Computed values

P at the coincidence-site interface formed by joining Mo(110) to Ru(0001), 1 solute per 1.05 nm², 15:16 surface unit cell match, twist angle 24.7°, Ru strain 3% and 0.9%; r2SCAN (remark: this method missed its lab check; an idealized interface, with no sites tried inside the Ru); Rice-Wang strengthening energy per solute atom (positive = strengthening, negative = embrittling), solute remaining on the Mo surface -1.33 eV; segregation-induced change in ideal work of fracture per unit area, solute ending up on the Mo fracture surface -0.20 J/m^2
beta-Si3N4 (P63/m), C-for-N substitution next to a P-for-Si substitution, charge +1, spin 1/2, on the N site with 3 Si at a mean 1.73 Å, about Cs symmetry, nucleus: P with 3 N at 1.66 Å and 1 C at 1.74 Å, part of the defect, 1.74 Å from the atom with the most spin; r2SCAN on HSE06 geometries; Voronoi spin population of the atom 0.026 electrons
Si3N4 on Si(001), added O atom (bonded to 2 Si at 1.61 to 1.64 Å with an angle of 127°; 0.6 Å into the amorphous Si3N4 from the interface) at an N dangling bond (backed by two Si) with O in place of the N (charge 0; 0.6 Å into the amorphous Si3N4 from the interface) in a stack; HSE06 (remark: one small model of the interface); ground-state intrinsic atomic orbital (IAO) charge on the oxygen atom -0.89 e
zinc–selenium neutral-atom pair in isolation, lowest-energy spin-unrestricted solution found; scalar-relativistic MP2 (remark: unlike r2SCAN's); 2M_S at R = 0.5 Å 0.00
Sb substitution for Si at the (114)[1-10] symmetric tilt GB in C11b-type MoSi2, one impurity atom per 0.81 nm²; PBEsol (remark: not checked against measurements); ΔE_seg for the lowest-energy segregation site, bulk MoSi2 substitutional reference (negative = attractive) -1.00 eV
the reaction CH3C(CH3)N* → CH3C(CH2)N* + H* on Al/Ni-terminated NiAl(110); optB88-vdW//rev-vdW-DF2 (remark: the same calculation in rev-vdW-DF2 missed its lab check); E_a from the adsorbed reactant 1.03 eV
the reaction CH3NCH2* → CH3NCH* + H* on Cu(111); r2SCAN+rVV10//rev-vdW-DF2 (remark: not checked against measurements); reaction energy at infinite separation of the adsorbed species 0.17 eV
Ru(0001) with adsorbed ZrCl4 and no other surface species or termination layer, molecularly adsorbed at 0.99 per nm²; r2SCAN+rVV10; distortion energy of the surface on adsorption 0.27 eV; distortion energy of the adsorbate, E_dist,ads 2.91 eV; E_int between the deformed adsorbate and surface -6.42 eV; E_c^nl contribution to E_ads -0.89 eV; ΔE_ZPE on adsorption 0.01 eV; largest harmonic wavenumber of the adsorbed species 285 cm⁻¹
alpha-quartz SiO2 (P3221), N on O's site next to P on Si's site, charge 0, atom: N with 1 P at 1.52 Å and 1 Si at 1.65 Å, part of the defect; r2SCAN; ground-state Bader charge of N -2.14 e
amorphous phase of In-Ga-Zn-O with 5:1:3 cation stoichiometry, In atom (bonded to 5 O at 2.03 to 2.51 Å), non-defective cell, melt-quench realization 3; r2SCAN (remark: such values missed their lab check, which had only other elements; a learned potential made the glass); ¹¹⁵In NMR quadrupolar coupling parameter C_Q -334 MHz; η_Q 0.50
gas-phase reaction HfH4 + HF → HfH3F + H2; PBE0-D3(BJ); enthalpy change of the reaction at 298 K -239.0 kJ mol⁻¹; reaction entropy at a temperature of 298 K and a pressure of 1 bar -9 J/(mol K)
CCO* → CO* + C* on Co(0001); r2SCAN+rVV10//rev-vdW-DF2 (remark: not checked against measurements); reaction energy at infinite separation of the adsorbed species 0.40 eV